## cubic aluminum monophosphide, -4.5% uniaxial strain along [110], other dimensions held
r2SCAN+D3(BJ) results
remark: without LO-TO splitting
highest zone-center phonon: 473 cm-1
experiment: unstrained AlP (F-43m): zone-centre TO phonon 13.2 THz

## Hg5S3Te2 (I-4m2, no. 119)
Stillinger-Weber (force field) results
remark: without LO-TO splitting
highest zone-center phonon: 340 cm-1

## BaCl2 (Pnma), -2.25% biaxial strain in the (100) plane, other dimensions held
PBEsol results
remark: without LO-TO splitting
highest zone-center phonon: 221 cm-1

## O5SnW (I4mm, no. 107)
PET-MAD-S 1.6 (machine-learned potential) results
remark: without LO-TO splitting
highest zone-center phonon: 1033 cm-1

## SSeTeZn3 (Imm2, no. 44)
Stillinger-Weber (force field) results
remark: without LO-TO splitting
highest zone-center phonon: 426 cm-1

## Mo2Se3Te (P3m1), +1.5% uniaxial strain along [0001], other dimensions held
PBE+D3(BJ) results
remark: without LO-TO splitting
highest zone-center phonon: 342 cm-1

## ReW (Cmmm, no. 65), +2% biaxial strain in the (100) plane, other dimensions held
PBE results
remark: doubtful: differences from other cells or methods may come from unequal k-meshes, smearings or other settings; without LO-TO splitting
highest zone-center phonon: 177 cm-1

## CHfNZr (P4/mmm, no. 123)
PBE results
remark: without LO-TO splitting
highest zone-center phonon: 538 cm-1

## BaCaO6TaY (F-43m, no. 216)
PBE results
remark: without LO-TO splitting
highest zone-center phonon: 826 cm-1

## BiLiO6Sn2 (P4/mmm, no. 123)
PBE results
remark: without LO-TO splitting
highest zone-center phonon: 745 cm-1

## gallium monosulfide (GaS), freestanding sheet, +2.4% biaxial strain in its plane
PET-OMat-S (machine-learned potential) results
remark: without LO-TO splitting
highest zone-center phonon: 329 cm-1

## Ge3Sn (P-3m1, no. 164), +4.5% biaxial strain in the (0001) plane, other dimensions held
PBEsol results
remark: without LO-TO splitting
highest zone-center phonon: 248 cm-1

## InAlN2 (R-3m)
PBE results
remark: without LO-TO splitting
highest zone-center phonon: 590 cm-1

## AsNbO4 (Cmmm, no. 65)
PET-OMat-S (machine-learned potential) results
remark: without LO-TO splitting
highest zone-center phonon: 658 cm-1

## Al2AsSb (R3m, no. 160), -1% uniaxial strain along [11-20]
r2SCAN results
remark: without LO-TO splitting
highest zone-center phonon: 363 cm-1

## C2HfTa (P4/mmm, no. 123)
r2SCAN results
remark: without LO-TO splitting
highest zone-center phonon: 629 cm-1